Simulation summary

Within r2SCAN, the (110) surface of PdNiIn2 (Fm-3m) (9.0 Å film) is found to have a calculated energy gap of 0.00 eV.